Computed values

We ran RPBE on the complex formed by carbon substituting for boron and carbon substituting for boron in h-boron nitride (expt. lattice, q = +1, C2v) and found that its d_avg(C–N) for the second of two defect C atoms (3 N neighbors) is 1.395 Å and its average distance between one of the two defect C atoms and 3 neighboring N atoms is 1.396 Å.